Simulation summary

Q: What does PET-OMat-S (machine-learned potential) give for EuMnAlIn2 in P4/mmm?
A: The minimum optical phonon frequency ω_min at the Γ point (imaginary modes negative) is 52.43 cm-1.